{"compound": "ZrSc₅C₃", "space_group": "Cm, no. 8", "method": "r2SCAN meta-GGA", "average distance between Sc and its 3 nearest neighbours [angstrom]": 2.304, "average distance between Zr and its 3 nearest neighbours [angstrom]": 2.227}